## Al7BN8 (Cm), interstitial W, an ordered alloy
r²SCAN results
remark: the spin is unsure; a lower state may be missing; this charge state isn't settled
μ_W in the PAW sphere at defect charge state q = +5: 0.74 Bohr magnetons
μ_W in the PAW sphere at defect charge state q = +2: 1.01 Bohr magnetons
μ_W in the PAW sphere at defect charge state q = +1: 0.49 Bohr magnetons
μ_W in the PAW sphere at defect charge state q = -1: 0.81 Bohr magnetons
μ_W in the PAW sphere at defect charge state q = -2: 1.26 Bohr magnetons